Computed values

Formula; Symmetry; System; Theory; Theoretical band gap [eV]; experiment
ordered Cd0.5Zn0.5O; P3m1; constrained to the MgZnO2 lattice; WC; 0.00; -
S; P3121; -; HSE06@PBE; 2.70; S (Fddd): band gap 2.65 eV (298 K)